Computed values

Formula; Functional; Remark; Zero-point vibrational correction to the crossing barrier from the adsorbed minimum [eV]
one S atom on free-standing monolayer 1H-MoS2 with two S vacancies, one in each face and as close as they can be; r2SCAN+rVV10; "bonds of the sheet break open; only between two bound sites, not for getting free; assumes that the spin changes freely; leaving the opening costs more; changing places with one of the sheet's atoms may be far easier"; 0.00
one Br atom on free-standing monolayer 1H-WS2 with two S vacancies, one in each face and as close as they can be; r2SCAN+rVV10; "bonds of the sheet break open; new bonds form within the sheet; an electronic state is unsure; the atom probably desorbs more easily than it passes"; 0.00
one H atom on free-standing pristine monolayer 1H-WS2; r2SCAN+rVV10; "bonds of the sheet break open; the atom probably desorbs more easily than it passes"; -0.04